Crystal & Case & Functional & Remark & Initial-state In 1s core-level shift (CLS) from the mean In binding energy in the defect-free film [eV] & Change in the atom's initial-state In 1s binding energy on introducing the defect [eV] \\
\hline
amorphous In-Ga oxide (In:Ga = 1:5) & In atom (bonded to 6 O; 3.39 Å from the defect) at an O vacancy holding one H (charge -1; as H on metal; the missing O was bonded to 4 Ga; nearest metals Ga at 1.4 Å, Ga at 1.8 Å, Ga at 2.3 Å, Ga at 2.5 Å and Ga at 3.3 Å) & r2SCAN & not checked against measurements; a learned potential made the glass; it may ionize in a larger cell; metals trap two of the electrons, and in HSE06 such forms are almost never as stable as charge +1; without the cell's charged background, about 0.2 eV higher per unit of positive charge; with the core hole its sign may differ & 0.22 & 0.18 \\
amorphous InGaZnO_x (In/Ga/Zn molar ratio 3/2/1) & In atom (neighbours O at 2.05, 2.08, 2.09, 2.13 and 2.61 Å; nearest metal Ga at 3.18 Å; 2.47 Å from the defect) at an O vacancy (charge +2; the missing O was bonded to 2 In, 1 Ga and 1 Zn; nearest metals In at 2.5 Å, Zn at 2.5 Å, In at 2.6 Å, Ga at 3.1 Å and Ga at 3.1 Å) & r2SCAN & not checked against measurements; a learned potential made the glass; without the cell's charged background, about 0.2 eV higher per unit of positive charge; with the core hole its sign may differ & 0.30 & 0.53 \\
amorphous In2O3 & In atom (bonded to 4 O and 1 H; to 5 O without the defect; 1.96 Å from the defect) at interstitial H (charge -1; as H on metal; nearest metals In at 1.9 Å, In at 2.0 Å, In at 2.9 Å, In at 3.3 Å and In at 3.4 Å) & r2SCAN & not checked against measurements; a learned potential made the glass; the structure isn't a minimum in HSE06; usually not the lowest form at this charge; without the cell's charged background, about 0.2 eV higher per unit of positive charge; with the core hole its sign may differ & 0.10 & -0.25 \\
indium zinc oxide (amorphous, 2 In per 1 Zn) & In atom (bonded to 6 O; 3.64 Å from the defect) at an O vacancy (charge +2; the missing O was bonded to 3 In; nearest metals In at 1.9 Å, In at 2.2 Å, In at 2.5 Å, In at 3.0 Å and In at 3.2 Å) & r2SCAN & not checked against measurements; a learned potential made the glass; without the cell's charged background, about 0.2 eV higher per unit of positive charge; with the core hole its sign may differ & -0.33 & -0.12 \\
amorphous In-Zn oxide (In:Zn = 5:1) & In atom (bonded to 5 O; to 6 O without the defect; 3.20 Å from the defect) at interstitial H (charge -1; as a hydroxyl; nearest metals Zn at 2.4 Å, In at 2.6 Å, In at 2.9 Å, In at 3.0 Å and In at 3.0 Å) & r2SCAN & not checked against measurements; a learned potential made the glass; the structure isn't a minimum in HSE06; it may ionize in a larger cell; metals trap two of the electrons, and in HSE06 such forms are almost never as stable as charge +1; includes a lasting rearrangement of the glass; without the cell's charged background, about 0.2 eV higher per unit of positive charge; with the core hole its sign may differ & -0.50 & -0.11 \\
amorphous InGaZnO_x (In/Ga/Zn molar ratio 4/1/1) & In atom (bonded to 5 O; 2.96 Å from the defect) at an O vacancy holding one H (charge +1; as H on metal; the missing O was bonded to 3 In; nearest metals In at 2.1 Å, In at 2.2 Å, In at 2.2 Å, In at 3.0 Å and In at 3.5 Å) & r2SCAN & not checked against measurements; a learned potential made the glass; without the cell's charged background, about 0.2 eV higher per unit of positive charge; with the core hole its sign may differ & 0.49 & 0.04 \\
amorphous In-Ga-Zn oxide (In:Ga:Zn = 10:1:1) & In atom (bonded to 5 O; 3.82 Å from the defect) at an O vacancy holding one H (charge +1; as H on metal; the missing O was bonded to 2 In and 1 Ga; nearest metals Ga at 2.0 Å, In at 2.3 Å, In at 2.7 Å, Zn at 3.7 Å and Ga at 3.8 Å) & r2SCAN & not checked against measurements; a learned potential made the glass; without the cell's charged background, about 0.2 eV higher per unit of positive charge; with the core hole its sign may differ & 0.41 & -0.04 \\
amorphous InGaZnO_x (In/Ga/Zn molar ratio 5/1/6) & In atom (bonded to 6 O; to 5 O without the defect; 3.72 Å from the defect) at an O vacancy (charge +2; the missing O was bonded to 4 Zn; nearest metals Zn at 2.5 Å, Zn at 2.6 Å, Zn at 2.6 Å, Zn at 2.9 Å and Zn at 3.0 Å) & r2SCAN & not checked against measurements; a learned potential made the glass; without the cell's charged background, about 0.2 eV higher per unit of positive charge; with the core hole its sign may differ & -0.20 & -0.05 \\